Calculated properties

amorphous indium-zinc oxide (2:1 In:Zn), O atom (bonded to 3 In; 2.80 Å from the defect) at an O vacancy holding one H (charge +1; as H on metal; the missing O was bonded to 2 In and 2 Zn; nearest metals Zn at 2.2 Å, Zn at 2.3 Å, In at 2.3 Å, In at 2.6 Å and In at 3.0 Å) by LAK on r²SCAN geometries (remark: such values missed their lab check; a learned potential made the glass) → oxygen-17 quadrupolar coupling C_Q 5.12 MHz
the gas-phase dissociative ionization e⁻ + Y(NCO)3 → Y(NCO)2 + NCO⁺ + 2 e⁻ by ωB97M-V//ωB97X-D3(BJ) (remark: not checked against measurements) → thermochemical threshold at 0 K 16.99 eV
elementary step HCl* → Cl* + H* on the (110) surface of IrAl terminated by both Al and Ir, pre-covered with 7.8 Cl per nm², 1.02 nm² cell by harmonic transition-state theory on rev-vdW-DF2 (remark: this method missed its lab check on clean surfaces' barriers; the barrier may be too high, as the path starts above the reactants' lowest state; the layer rearranges into a higher form than its reference, and a lower one may exist) → log₁₀ of the forward rate constant kf (s⁻¹) at 200 °C 3.6, log₁₀ of the forward rate constant kf (s⁻¹) at 300 °C 4.9, log₁₀ of the forward rate constant kf (s⁻¹) at 400 °C 5.8, log10 of the reactive sticking probability at 300 °C, assuming no blocking by the layer -7.8
Si(100)-(2×1), with one F on each dimer atom, etch step F(g) → F (on the site's neighbour Si), with the surface's Si-Si parted (the first reaction of F• near the Si-Si back bond of (*Ge)(*Si)(*SiF)SiF; Ge in place of one of the site's Si neighbours), 1.18 nm² cell by rev-vdW-DF2//r²SCAN+rVV10 (remark: not checked against measurements) → ΔE (separated reactants → product) -3.54 eV
ZnO, N(O)–Na(Zn), charge -1, C3v symmetry, atom: the defect's N, with 3 Zn and 1 Na as neighbours by r2SCAN → ωE (stiffest axis, all other atoms clamped) 586 cm-1, single-atom vibrational frequency along the axis of intermediate stiffness with all other atoms frozen 585 cm-1, single-atom vibrational frequency in the softest direction with all other atoms frozen 384 cm-1
MgO, Li(Mg)–Li(Mg), charge -1, spin 1/2, about C2v symmetry, nucleus: Mg with 6 O at 2.09 to 2.17 Å, 4.59 Å from the atom with the most spin, mean of 2 alike by HSE06 (remark: HSE06, which gave the structure, may spread the hole too far; the isotropic part lacks core polarization) → principal value of A(²⁵Mg) with the lowest magnitude 0.31 MHz, intermediate-magnitude principal value of the ²⁵Mg hyperfine tensor 0.69 MHz, largest-magnitude ²⁵Mg A-tensor eigenvalue 0.70 MHz
Mo2C (Pbcn, no. 60), Cl interstitial migration, in the fastest direction, along [001], under 1 bar each of HCl and H2, as if the solution stayed dilute and no compound formed by RPBE + harmonic transition-state theory on rescaled r²SCAN geometries and vibrations (remark: not checked against measurements; the lowest interstitial has a host atom off its site, which may take a high barrier to reach; in the undisturbed crystal it would dissolve less, bind to vacancies more strongly and perhaps move faster; the small cell strains the saddle, raising its energy; one saddle of the network is mostly a move of host atoms, with an assumed prefactor; reaching this path from the most stable site may cost more) → log10 permeability in atoms/(m·s) at 100 °C -76.6, log10 permeability in atoms/(m·s) at 400 °C -35.1, log10 permeability in atoms/(m·s) at 800 °C -15.8
amorphous oxide with a metal composition of In:Ga:Zn = 2:1:3, H atom (of a hydroxyl; nearest O at 0.964 and 2.39 Å; its O has In at 2.16 Å (which has 6 O), In at 2.22 Å (5 O), Zn at 2.28 Å (5 O)) at interstitial H (charge +1; as a hydroxyl; nearest metals In at 2.7 Å, In at 2.8 Å, Zn at 2.8 Å, Zn at 2.8 Å and Ga at 3.1 Å) by r2SCAN (remark: such values missed their lab check, which had only other elements; a learned potential made the glass; includes a lasting rearrangement of the glass) → C_Q(²H) 0.308 MHz, EFG asymmetry parameter η 0.03
V_Si with 2 H atoms added, near the interface of HfSiO4 on Si(001), 3.1 Å into the Si from interface 1, the upper (001) face of Si against HfSiO4 by HSE06 (remark: one site in one model; shallow levels aren't counted; includes a wider rearrangement of the stack) → stable charge state throughout the Si band gap 0.00 e
amorphous indium-gallium oxide (2:1 In:Ga), O atom (bonded to 3 In and 1 Ga; 2.85 Å from the defect) at an O vacancy holding one H (charge +1; as H on metal; the missing O was bonded to 1 In and 2 Ga; nearest metals Ga at 1.8 Å, Ga at 2.0 Å, In at 2.6 Å, In at 3.3 Å and In at 3.3 Å) by r2SCAN (remark: such values missed their lab check; a learned potential made the glass) → oxygen-17 quadrupolar coupling C_Q 2.19 MHz, EFG asymmetry parameter η 0.51
OH/H-terminated Ge(100)-(2×1) (one of each per dimer, all OH on the same side of the dimer row), surface O atom (bonded to H and Ge, and to Mg of the adsorbate; 0.1 Å below the adsorbate-free surface's top heavy atom) beside the adsorbed product of the step O-H* + MgCp2 → O-Mg(C5H5)* + CpH, coverage 0.78 per nm² by PBEsol ΔSCF on r²SCAN+rVV10 geometries (remark: its lab check passed, but had no case like this; the product may have lower forms) → O 1s core-level binding energy (CLBE, from the surface's pre-adsorption vacuum level, aligned to one measured peak) 536.98 eV
Ru(0001) with 1 ML of H in fcc sites, C atom (in a molecule with no bond to the surface; bonded to 3 H and Si; one of 3 alike) of intact adsorbed SiMe3(NEt2), coverage 0.99 per nm² by r²SCAN ΔSCF on r²SCAN+rVV10 geometries (remark: not checked against measurements; at best metastable, as a reacted form is lower; the hole is probably overscreened in this small cell; a charge-transfer final state, so the main line may lie higher) → core-level C 1s binding-energy shift (relative to C bonded to 3 H and Si in gaseous SiMe3(NEt2), after adding the adsorbate-free surface's work function) -0.12 eV, final-state (screening) part of the C 1s shift (relative to C bonded to 3 H and Si in gaseous SiMe3(NEt2), after adding the adsorbate-free surface's work function) -0.56 eV
gaseous ZnCpCl, name: chloro(cyclopentadienyl)zinc by binary-encounter-Bethe (BEB) theory on G0W0 levels//ωB97X-D3(BJ) (remark: not checked against measurements) → total ionisation cross section σ_ion for 70 eV electrons 17.3 Å², total ionisation cross section σ_ion for 100 eV electrons 17.0 Å², total ionisation cross section σ_ion for 200 eV electrons 13.9 Å², total ionisation cross section σ_ion for 500 eV electrons 8.56 Å², total ionisation cross section σ_ion for 1000 eV electrons 5.33 Å²
SiO2 on 4H-SiC(11-20), Si atom (bonded to 3 O at 1.62 to 1.65 Å and 1 Si at 2.49 Å; 1.3 Å from the defect's centre; 3.8 Å into the amorphous SiO2 from the interface) at an O vacancy (charge 0; 3.9 Å into the amorphous SiO2 from the interface) in a stack by HSE06 ΔSCF (remark: atoms' shifts narrowly missed their lab check; one small model of the interface; the frozen core made Si's shifts 12% too large in test molecules) → Si 2p core-level shift relative to the same atom in the defect-free structure -0.57 eV
cubic Y2O3 (Ia-3), Al on Y's site next to Al on Y's site, charge 0, on the Y site with 6 O at 2.25 to 2.33 Å and the Y site with 6 O at 2.28 Å, atom: Al with 4 O at 1.82 to 1.89 Å, part of the defect by r²SCAN ΔSCF (remark: such values missed their lab check, which had only other elements) → Al 2p XPS chemical shift vs. Al on the Y site (q = 0) -0.36 eV, initial-state contribution to the Al 2p core-level shift relative to substitutional Al on the Y site in charge state 0 -0.38 eV, final-state contribution to the Al 2p core-level shift relative to Al on the Y site in charge state 0 0.02 eV
SiH2I2* scission to SiH2I* + I* over Ni-terminated δ-phase Ni2Si (100) (lattice axes b < a < c) carrying 5.7 preadsorbed CO per nm², 1.05 nm² cell by rev-vdW-DF2 (remark: not checked against measurements; the layer rearranges into a higher form than its reference, and a lower one may exist; it may split as it lands) → ΔE_rxn (species adsorbed separately) -0.67 eV